Computed values

formula  space group  system  theory  remark  result  experiment
CoInSn4  P4/mmm, #123  -  PBEsol  -  lowest zone-center optical phonon frequency (negative if imaginary) 24.00 cm^-1  -
CaCo2SiSn  I4mm  -  r²SCAN  -  heat of formation -0.32 eV per atom  -
HfO2  Pca21  at 2.5 GPa  r²SCAN  without LO-TO splitting  highest phonon wavenumber at q = 0 (without LO–TO splitting) 760 cm^-1  HfO2 (monoclinic, P21/c) at ambient pressure: highest zone-centre phonon 774 cm⁻¹ (highest Raman-active mode, Raman spectroscopy)
HgGeF6  R-3, #148  -  r²SCAN  -  conduction-band effective mass 0.56 m_0  -